Computed values

With DFT (PBE), we obtain for the (010) facet of GaAl4AsSb4 (P1) (slab thickness = 8.7 Å) an E_vac − E_VBM of 4.88 eV.
Measurements on SnS2 (P-3m1) find an ionisation energy of 6.54 eV. With DFT-LDA, we obtain for a sheet of 2H-SnS2 (1 monolayer) an E_vac − E_VBM of 6.88 eV.
Calculations on the (001) facet of γ-LiAlO2 (slab thickness = 7.9 Å) with DFT (PBE) yield an E_vac − E_VBM of 6.28 eV.
Calculations on the (010) facet of Ga2AlN3 (Imm2) (slab thickness = 14.3 Å) with revPBE yield an E_vac − E_VBM of 5.72 eV.
With DFT (PBE), we obtain for the (100) facet of Al2NP (P-4m2) (slab thickness = 16.0 Å) an E_vac − E_VBM of 4.85 eV.
Calculations on the (010) facet of Ge5STe4 (Cm) (slab thickness = 8.1 Å) with DFT (PBEsol) yield an E_vac − E_VBM of 4.53 eV.
Calculations on the (11-20) facet of HgZnSeTe (R3m) (slab thickness = 4.2 Å) with DFT-LDA yield an E_vac − E_VBM of 5.57 eV.
With rev-vdW-DF2, we obtain for a sheet of Ge2NCl (Pmn21) (1 layer) an E_vac − E_VBM of 5.78 eV.
With RPBE, we obtain for the (100) facet of GeSiO4 (P21) (slab thickness = 13.2 Å) an E_vac − E_VBM of 6.28 eV.
With DFT (PBE), we obtain for the (0001) surface of InGaO3 (R-3) (9.5 Å film) an E_vac − E_VBM of 6.28 eV.
With DFT (PBE), we obtain for a sheet of HfSSe (Cm) (2L) (remark: doubtful) an E_vac − E_VBM of 5.93 eV.
With DFT (PBEsol), we obtain for the (11-20) facet of InAlSb2 (P3m1) (slab thickness = 6.8 Å) an E_vac − E_VBM of 4.99 eV.
With HSE06@PBE, we obtain for the (010) surface of SnGeO4 (Cmmm) (9.8 Å film) an E_vac − E_VBM of 8.51 eV.
Calculations on a sheet of Tl2ClI (Amm2) (2L) with rev-vdW-DF2 (remark: doubtful) yield an E_vac − E_VBM of 4.98 eV.
Calculations on the (010) facet of Cd3Zn2S5 (Cm) (slab thickness = 6.0 Å) with DFT (PBE) yield an E_vac − E_VBM of 5.93 eV.
Calculations on the (11-20) facet of Cs2HF (R-3m) (slab thickness = 4.4 Å) with HSE06@PBE yield an E_vac − E_VBM of 3.82 eV.